First-principles data

With DFT-LDA, we obtain for WTiMo2Se8 in Imm2 (remark: doubtful: it includes the strain energy of another functional's geometry) a formation energy of -0.72 eV/atom.